First-principles data

With RPBE, we obtain for an Ir monomer on Nb(100) (remark: the same calculation in r2SCAN+rVV10 missed its lab check on metal adatoms) an adsorption energy from the free atom (negative if bound) of -7.880 eV.

With B3LYP-D4/C-PCM with no outer waters, we obtain for aqueous [Sn(C2H3O2)2(H2O)2] (distorted seesaw, singlet, ligand bound by 2 carboxyl O; ligand, in any protonation state: acetate) a highest harmonic wavenumber of 3826 cm-1.

Calculations on B on Ga's site next to In on Ga's site in wurtzite GaN [P63mc] (charge +1, spin 1/2, about C1 symmetry, nucleus: N with 3 Ga at 1.93 Å, with the most spin) with r2SCAN on HSE06 geometries (remark: in a test radical the isotropic part was over 25% off the all-electron value) yield an isotropic ¹⁴N hyperfine coupling a of 54.7 MHz and an axial ¹⁴N hyperfine coupling b (A∥ = a + 2b) of 35.9 MHz.

With r2SCAN-D4/SMD//B3LYP-D4, we obtain for the wet chemical oxidation of the Si-Si bond of Si(SiH$_3$)(OH)$_2$-SiH$_3$ (Si cluster model) with aqueous HOCl (3 further explicit waters, etchant at 1 mol/L, one-step oxidation) (remark: this method missed its lab check; the change with temperature is unreliable; only the oxidant's O transfer was searched, and its Cl transfer may be much faster) a log10 of the Eyring rate per bond in s⁻¹ (80 °C, 1 mol/L of etchant) of 3.2.

Calculations on Mn on Zr's site in monoclinic ZrO2 [P21/c] (charge -2, spin 5/2, about C1 symmetry, nucleus: O with 3 Zr at 2.11 to 2.20 Å and 1 Mn at 2.23 Å, 2.23 Å from the atom with the most spin, mean of 2 alike) with r2SCAN on HSE06 geometries yield a quadrupole coupling eQVzz/h of ¹⁷O of -0.71 MHz and a net spin on the atom (in its Voronoi cell) of 0.037 electrons.

With RPBE ΔSCF on r2SCAN+rVV10 geometries, we obtain for a C atom (bonded to 3 H and Hf, and to 3 Ru of the surface) of intact adsorbed HfCp2Me2 on clean Ru(0001) surface (coverage 0.99 per nm²) (remark: its lab check passed, but had no case like this; partly dissociated, with a bond stretched by over 18%) a core-level C 1s binding energy (from the Fermi level, calibrated to one measured line) of 284.90 eV.

Calculations on an Al-on-Sn substitution in rutile tin dioxide (neutral, 1 unpaired electron) with r²SCAN yield a displacement of Al from the lattice site of 0.00 Å.

With r²SCAN, we obtain for the 11 non-hydroxyl O atoms (those within 4 Å of the defect) at interstitial H (charge -1; as a hydroxyl; nearest metals In at 2.5 Å, In at 2.6 Å, Zn at 2.6 Å, Zn at 2.7 Å and Zn at 2.7 Å) in amorphous In-Ga-Zn oxide (In:Ga:Zn = 3:1:2) (remark: not checked against measurements; a learned potential made the glass; metals trap two of the electrons, and in HSE06 such forms are almost never as stable as charge +1; includes a lasting rearrangement of the glass; without the cell's charged background, about 0.2 eV higher per unit of positive charge) a mean initial-state O 1s binding-energy shift (relative to the same atoms without the defect) of 0.08 eV.

Calculations on the band of the O-H stretch of OH bonded to two Hf (one mode per cell) at the reacting site after the step O-H* + O-MoO2Cl* → (O)2MoO2* + HCl (earlier: MoO2Cl2 binds at O-H and loses Cl as HCl) on OH-covered monoclinic HfO$_2$($\bar{1}$11) (2.3 terminal OH nm⁻², 2.3 bridging OH nm⁻²) (1.3 nm² cell) with r2SCAN+rVV10 (remark: such values missed their lab check in r2SCAN+rVV10; other bonds also changed, which the equation doesn't show; the product may have lower forms) yield a harmonic wavenumber of 3836 cm-1, an anharmonic wavenumber (Morse estimate) of 3649 cm-1 and a harmonic wavenumber with D in place of H of 2793 cm-1.

Calculations on Ti(CH3CH(CH3)O)4 adsorbed on Si-terminated C54-TiSi2(111) precovered with 8.8 Si per nm² (1.82 nm² cell) with RPBE//rev-vdW-DF2 (remark: the same calculation in rev-vdW-DF2 missed its lab check on clean surfaces; the search may have missed a lower arrangement of the layer; the clean surface was searched harder than the layer; it binds differently on the clean surface) yield a change in adsorption energy from the clean surface (positive if weaker) of -0.10 eV.

Calculations on a bilayer of PtSSe (S-Pt-Se from the bottom) on HfS2 in AbC BaC stacking (sites lettered from the bottom, anions in capitals, strained to a common lattice) with LDA (remark: not checked against measurements) yield a valence band maximum relative to the vacuum above of -5.528 eV and a conduction band minimum relative to the vacuum above of -5.009 eV.

Calculations on a ferroelectric Pca2_1 Hf$_{0.5}$Zr$_{0.5}$O$_2$(001) film sandwiched between Ir(111) electrodes under short-circuit conditions (8 cation planes thick, ordered alloy, fcc Ir strained to fit the film, abrupt single-domain model, polarization counted from cubic fluorite) with PBEsol with a finer k-mesh on r2SCAN+rVV10 geometries (remark: the same calculation in HSE06 missed its lab check; the electrode is strained by up to 6.7%) yield a hole barrier (interface that the polarization points toward) of 1.24 eV.

With HSE06, we obtain for a Si dangling bond (backed by two O and one Si) with added F near the interface of SiO2 on Si(001) (model 2) (0.9 Å into the amorphous SiO2 from interface 1) (remark: one site in one model) a net spin moment (charge state 0) of 0.00 μB, a length of the F atom's shortest bond, to Si (charge state 0) of 1.596 Å and an intrinsic atomic orbital (IAO) charge of the F atom (charge state 0) of -0.55 e.

Calculations on Si–N bond cleavage by OH⁻ at SiF$_2$-NH in the SiF$_2$NH(SiH$_2$NH)$_3$ ring (silicon nitride cluster model) in aqueous solution (3 further explicit waters, etchant at 1 mol/L, a second alternative to the lowest path found, associative path) with LC-ωPBE-D3(BJ)/SMD//B3LYP-D4 (remark: this method missed its lab check; ωB97M-V's Si-N barriers are far below those from measured etch rates) yield a Gibbs energy barrier at 25 °C (largest rise from the reactants or any minimum reached first) of 60.8 kJ/mol.

Calculations on an O atom (bonded to 2 Ga and 1 Zn at 1.85 to 2.01 Å) in amorphous Ga-Zn oxide (Ga:Zn = 1:1) (defect-free, quenched sample 7) with r²SCAN (remark: such values missed their lab check; a learned potential made the glass; the sign means little, as η is near 1) yield a quadrupole coupling C_Q of ¹⁷O of 4.64 MHz and a field-gradient asymmetry η of 0.91.

Calculations on a substrate-free ZrO$_2$ film 6 cation layers thick, cut parallel to the (101) plane of the tetragonal P42/nmc crystal (indexed on a 3.6 × 3.6 × 5.2 Å cell, with 2 H2O taken up on each face, doped with 1 Ge for Zr per 45 Å² cell, dopants in the middle layers) with r2SCAN+rVV10 (remark: not checked against measurements) yield a mean change on doping in the bond vectors of cation layer 1 (counted from the surface, mean of both faces) of 0.04 Å, a mean change on doping in the bond vectors of cation layer 2 (counted from the surface, mean of both faces) of 0.08 Å and a mean change on doping in the bond vectors of cation layer 3 (counted from the surface, mean of both faces) of 0.17 Å.